{"formula": "GeSb₄S₇", "sg": "#11", "case": "vacant sulfur site (Vac(S)), Wyckoff 2e, fractional coordinates (0.54, 0.25, 0.32), defect formation energy minimized over allowed chemical potentials", "xc": "r2SCAN+rVV10 with HSE06 band edges", "remark": "further charges may be stable", "defect formation energy E^f for a mid-gap Fermi level [eV]": 1.03}
{"formula": "CaTa₂O(P₄O₁₃)(P₂O₇)", "sg": "#12", "case": "vacant calcium site (Vac(Ca)), growth conditions most conducive to defect formation", "xc": "r2SCAN with HSE06 band edges", "remark": "further charges may be stable", "defect formation energy E^f for a mid-gap Fermi level [eV]": 3.38}
{"formula": "ZnIn₂Se₂S₂", "sg": "#1", "case": "nitrogen atom occupying a sulfur lattice site (N(S)), lattice site 1a (0.35 0.37 0.25), growth environment most favourable for its incorporation", "xc": "r2SCAN+rVV10 with HSE06 band edges", "defect formation energy E^f for a mid-gap Fermi level [eV]": 2.93}
{"formula": "MgZn₂O₃", "sg": "#44", "case": "aluminum atom occupying a magnesium lattice site (Al(Mg)), growth conditions most conducive to defect formation", "xc": "r2SCAN with HSE06 band edges", "defect formation energy E^f for a mid-gap Fermi level [eV]": -1.08}
{"formula": "Sr₃ScP₃", "sg": "#14", "case": "terbium atom occupying a strontium lattice site (Tb(Sr)), Wyckoff 4e, fractional coordinates (0.31, 0.74, 0.79), defect formation energy minimized over allowed chemical potentials", "xc": "r2SCAN+rVV10 with HSE06 band edges", "remark": "further charges may be stable", "defect formation energy E^f for a mid-gap Fermi level [eV]": 0.41}
{"formula": "AgZn₂InS₄", "sg": "#121", "case": "zinc-on-indium antisite defect (Zn(In)), growth conditions most conducive to defect formation", "xc": "r2SCAN with HSE06 band edges", "remark": "further charges may be stable", "defect formation energy E^f for a mid-gap Fermi level [eV]": 0.26}
{"formula": "sulvanite (Cu₃VS₄)", "case": "molybdenum atom occupying a vanadium lattice site (Mo(V)), growth conditions most conducive to defect formation", "xc": "r2SCAN with HSE06 band edges", "remark": "further charges may be stable", "defect formation energy E^f for a mid-gap Fermi level [eV]": 0.37}
{"formula": "Cu₂MgSiSe₃S", "sg": "#8", "case": "vacant sulfur site (Vac(S)), growth conditions most conducive to defect formation", "xc": "r2SCAN with HSE06 band edges", "defect formation energy E^f for a mid-gap Fermi level [eV]": 2.34}
{"formula": "Ca₃Al₂P₄", "sg": "#15", "case": "calcium-on-aluminum antisite defect (Ca(Al)), growth conditions most conducive to defect formation", "xc": "r2SCAN with HSE06 band edges", "remark": "further charges may be stable", "defect formation energy E^f for a mid-gap Fermi level [eV]": 1.31}
{"formula": "Mg₂ZnN₂", "sg": "#139", "case": "magnesium-on-zinc antisite defect (Mg(Zn)), μi fixed by the host's decomposition phases", "xc": "r2SCAN with HSE06 band edges", "remark": "further charges may be stable", "defect formation energy E^f for a mid-gap Fermi level [eV]": 1.39}
{"formula": "ZnMoTeO₆", "sg": "#18", "case": "vacant oxygen site (Vac(O)), 4c site (0.15, 0.28, 0.57), most favorable growth conditions for this defect", "xc": "r2SCAN+rVV10 with HSE06 band edges", "defect formation energy E^f for a mid-gap Fermi level [eV]": 0.99}
{"formula": "MgBeS₂", "sg": "#122", "case": "nitrogen atom occupying a sulfur lattice site (N(S)), growth conditions most conducive to defect formation", "xc": "r2SCAN with HSE06 band edges", "defect formation energy E^f for a mid-gap Fermi level [eV]": 1.87}
{"formula": "AgBiF₄", "sg": "#123", "case": "sulfur atom occupying a fluorine lattice site (S(F)), growth conditions most conducive to defect formation", "xc": "r2SCAN with HSE06 band edges", "defect formation energy E^f for a mid-gap Fermi level [eV]": 3.23}
{"formula": "β-Ca₃Al₂N₄", "case": "native aluminum interstitial (Alᵢ), growth conditions most conducive to defect formation", "xc": "r2SCAN with HSE06 band edges", "defect formation energy E^f for a mid-gap Fermi level [eV]": 3.24}
{"formula": "HgCd₂Te₃", "sg": "#36", "case": "lithium atom occupying a mercury lattice site (Li(Hg)), growth conditions most conducive to defect formation", "xc": "r2SCAN+rVV10 with HSE06 band edges", "defect formation energy E^f for a mid-gap Fermi level [eV]": 0.20}
{"formula": "CdMoTeO6", "sg": "P-421m", "case": "interstitial H, in the growth that favours it most", "xc": "r2SCAN+rVV10 with HSE06 band edges", "defect formation energy E^f for a mid-gap Fermi level [eV]": 0.10}